First-principles data

[r2SCAN+rVV10] methylated a-SiO2 (SiOCH model) with 2.8 Si-CH3 and 1.4 OH per nm², PH3 adsorbed, simulation cell cross-section 1.45 nm² (remark: one patch of a glass that a learned potential made; the slab may have a lower form): change in the cell's dipole moment on adsorption (positive if its positive end points outward) = -0.02 e Å, zero-point correction to the adsorption energy = 0.05 eV, harmonic entropy of adsorption (250 °C, 1 bar) = -115 J/(mol K)